Compound & Symmetry & Case & Method & Remark & Result \\
\hline
p(2×2) asymmetric-dimer reconstruction of clean Ge(100) & - & surface Ge atom (bonded to H and 3 Ge; 0.5 Å below the adsorbate-free surface's top heavy atom) beside reacted H2Se (split into HSe (on Ge) and H (on Ge)), adsorbed at an areal density of 0.78/nm² & r2SCAN on r2SCAN+rVV10 geometries & other products may be lower & Bader charge of Ge (ground state) 0.31 e; Bader charge of Ge (with the core hole, counting its charge) 0.00 e \\
α-Al2O3 & R-3c & C on Al's site next to Ge on Al's site, charge 0, atom: Ge with 6 O at 1.86 to 1.94 Å, part of the defect & DFT (r2SCAN) & - & Bader charge of Ge (ground state) 2.56 e \\